First-principles data

When ZnPd2 (Pnma, #62) is calculated with r2SCAN meta-GGA, the mean Pd Bader volume is 16.0 Å3 and the mean Zn Bader volume is 10.9 Å3.
When hexagonal Mg2Ni (P6222) is calculated with r2SCAN meta-GGA, the mean Mg Bader volume is 7.9 Å3 and the mean Ni Bader volume is 34.4 Å3.
When SnCu5 (Cmmm, #65) is calculated with r2SCAN meta-GGA, the mean Cu Bader volume is 12.3 Å3 and the mean Sn Bader volume is 17.2 Å3.
When NbVW2 (F-43m) is calculated with r2SCAN meta-GGA, the mean Nb Bader volume is 14.5 Å3, the mean V Bader volume is 11.0 Å3 and the mean W Bader volume is 18.6 Å3.